First-principles data

formula	symmetry	theory	calculated energy gap [eV]
2H-CuInO₂	P6₃/mmc	PBE	0.23